At the DD-r2SCANH level, Y2InAlS6 (space group R3) shows a calculated band gap of 3.26 eV.